Computed values

Formula	Space group	System	Functional	Remark	Result
CuMgCdInSe4	No. 82	-	an optimally tuned hybrid (PBE-based, with a spin-orbit correction)	-	calculated excess of the least direct gap over the band gap, by the optimally tuned hybrid 0.00 eV
ScFeAl2	No. 63	-	r2SCAN	-	shear modulus 48 GPa; Young's modulus 124 GPa
Co3Pd9Te8	No. 155	double counting: fixed, bands: r2scan, kelvin: 600	r²SCAN+DMFT at 600 K with a fixed double counting, paramagnetic	-	paramagnet's gap by DMFT 0.0 eV; largest instantaneous local moment along one axis by DMFT 1.44 μB
Al7C	No. 143	-	r2SCAN	-	volume 15 Å³/atom
BaTe2O7	No. 15	-	r2SCAN	-	net moment 0.0 μB/atom
Ca2OClF	I-4m2	-	r2SCAN	-	net moment 0.0 μB/atom
CeMgCu4	No. 216	-	r2SCAN	-	density 7.34 g/cm³; energy above competing phases 0 meV/atom; cohesive energy 3.69 eV/atom; states at Fermi level 0.66 per eV per atom
MnRh2S4	Fd-3m	-	r²SCAN+rVV10	-	energy of formation -0.8 eV/atom
MgMo2O7	Pa-3	-	r2SCAN	-	energy of formation -2.3 eV/atom
GeNbO4	No. 9	-	r2SCAN	-	net moment 0.0 μB/atom
Ta2ON2	Pbca	-	r2SCAN	-	net moment 0.0 μB/atom
ScZrMn3Co	No. 38	-	PBEsol+DMFT at 600 K with a fixed double counting	-	magnetic ions' share of the states at the poorer edge of the gap by DMFT, taken as 0 if there is no gap or a wide band sets it 0.00 %
IrMo3Te5	P-1	-	r²SCAN+rVV10	-	volume 27 Å³/atom
YNi2C2	No. 8	-	r2SCAN	the magnetic order is undecided	net moment 0.1 μB/atom
SrYO2	P21/m	-	r2SCAN	-	volume 18 Å³/atom
K4FeTe3	No. 62	-	r2SCAN	-	density 3.04 g/cm³; energy above competing phases 32 meV/atom; cohesive energy 2.82 eV/atom